DFT results

compound & space group & case & method & remark & maximum change in position of a host atom [Å] \\
\hline
trigonal SrZn$_2$F$_6$ & P$\bar{3}$1m, No. 162 & V$_{F}^{0}$, supercell of 27 atoms & DFT-r2SCAN & - & 0.204 \\
rhombohedral La$_3$Pd$_2$Ag & R$\bar{3}$c, No. 167 & La$_{Ag}^{0}$, supercell of 24 atoms & DFT-r2SCAN & - & 0.470 \\
Ta2V3Sn & P63/mmc & neutral H interstitial, 36-atom cell & DFT-r2SCAN & - & 0.127 \\
trigonal LaBSiO$_5$ & P3$_1$, No. 144 & Cu$_{i}^{0}$, supercell of 24 atoms & DFT-HSE06 & - & 1.115 \\
orthorhombic Hf$_4$AuZn$_3$ & Pmm2, No. 25 & Au$_{i}^{0}$, supercell of 32 atoms & DFT-r2SCAN & doubtful: a label or description may not fit the structure that was computed & 2.254 \\
tetragonal RuCo$_3$Si$_4$ & P4/mmm, No. 123 & V$_{Si}^{0}$, supercell of 32 atoms & DFT-PBEsol & - & 0.156 \\
hexagonal YH$_2$Cl & P6/mmm, No. 191 & Y$_{i}^{0}$, supercell of 32 atoms & DFT-r2SCAN & - & 0.535 \\
Sr2Rh3PdGe4 & P-4m2 & neutral H interstitial, 30-atom cell & DFT-r2SCAN & - & 0.151 \\
tetragonal BaCu$_2$P$_2$ & P4/nmm, No. 129 & H$_{i}^{0}$, supercell of 30 atoms & DFT-r2SCAN & - & 0.362 \\
orthorhombic Au$_8$Ag$_3$In$_2$ & Cmmm, No. 65 & H$_{i}^{0}$, supercell of 26 atoms & DFT-r2SCAN & - & 0.124 \\
orthorhombic La$_5$Pd$_2$Ga & Fmmm, No. 69 & Pd$_{i}^{0}$, supercell of 32 atoms & DFT-r2SCAN & - & 1.014 \\
Mo2RhPt & P4/mmm & neutral B interstitial, 32-atom cell & DFT-r2SCAN & - & 0.121 \\
monoclinic GeSiC & Cm, No. 8 & V$_{C}^{0}$ (site 1 of 2), supercell of 36 atoms & DFT-r2SCAN & - & 1.464 \\
orthorhombic YCuSi & Pmmm, No. 47 & B$_{i}^{0}$, supercell of 24 atoms & DFT-PBEsol & - & 0.371 \\
tetragonal CrRu$_2$Co & P4/mmm, No. 123 & B$_{i}^{0}$, supercell of 32 atoms & DFT-r2SCAN & doubtful & 0.194 \\
tetragonal Ba$_4$SrCa$_3$ & P4/mmm, No. 123 & Sr$_{i}^{0}$, supercell of 32 atoms & DFT-r2SCAN & - & 3.303 \\